compound	system	theory	mean Bader charge on Mg atoms [e]	mean Bader charge on Hf atoms [e]	mean Bader charge on Zr atoms [e]	mean Bader charge on O atoms [e]
polar orthorhombic (Pca21) Hf0.5Zr0.5O2 with Mg on 3.12% of the cation sites and compensating vacancies on 1.56% of the O sites	(001) film at 0% biaxial strain, one quasi-random Zr16Hf15MgO63 cell	r2SCAN+rVV10	1.77	2.73	2.69	-1.36